| formula | space group | system | method | result |
|---|---|---|---|---|
| sodium uranate(V) | Im-3 | metal: Na | r²SCAN | reduction limit against Na 0.77 V; capacity for Na of the first step of reduction 43 mAh/g; oxidation limit against Na 2.42 V; capacity for Na of the first step of oxidation 43 mAh/g |
| Na2SnO3 | C2/m | metal: Na, start: crystal | r²SCAN | reduction limit against Na 0.38 V; capacity for Na of the first step of reduction 252 mAh/g; oxidation limit against Na 2.97 V; capacity for Na of the first step of oxidation 252 mAh/g; width of the voltage window against Na 2.59 V |
| PuF4 | Ccc2 | metal: Na | r²SCAN | reduction limit against Na 3.71 V; capacity for Na of the first step of reduction 28 mAh/g |
| CsNa3Th2F12 | R3 | metal: Na | r²SCAN | reduction limit against Na 0.22 V; capacity for Na of the first step of reduction 120 mAh/g; oxidation limit against Na 6.02 V; capacity for Na of the first step of oxidation 27 mAh/g |
| Na2BiSbSe4 | P2/m | metal: Na | r2SCAN+rVV10 | reduction limit against Na 1.60 V; capacity for Na of the first step of reduction 39 mAh/g; oxidation limit against Na 2.28 V; capacity for Na of the first step of oxidation 39 mAh/g |
| NaLiS | P-43m | metal: Na | r2SCAN+rVV10 | reduction limit against Na 0.00 V; capacity for Na of the first step of reduction 0 mAh/g; oxidation limit against Na 1.89 V; capacity for Na of the first step of oxidation 216 mAh/g |